Simulation summary

[DFT (LDA)] TiCu (P4/nmm), -1.5% biaxial strain in the (001) plane: lattice constant a = 2.997 Å, lattice constant c = 5.888 Å, density = 6.996 g/cm³, average nearest-neighbor distance ⟨dNN⟩ = 2.522 Å, shortest Cu–neighbor distance in the first coordination shell = 2.472 Å, longest Cu bond length in the first coordination shell = 2.730 Å [observed: unstrained TiCu (amorphous): density = 6.25 g/cm³; unstrained TiCu (γ, B11, P4/nmm): a = 3.107, c = 5.919 Å]